First-principles data

Crystal & Space group & Functional & DOS near E$_{F}$ (about ±0.4 eV) [states/eV per atom] & DOS spin polarization near E$_{F}$ [%] & ω$_{max}$(Γ) of the simulation cell [1/cm] & Largest single-site spin moment (m$_{max}$) [μ_B] & Enthalpy of mixing ΔH$_{mix}$ from the P4/mmm end members RhNiCu$_{4}$ and RuNiCu$_{4}$ [meV atom⁻¹] \\
\hline
intermetallic RuRhNi$_{2}$Cu$_{8}$ & I4/mmm, no. 139 & DFT-PBEsol & 0.900 & -1.45 & 276.8 & 0.518 & 14.41 \\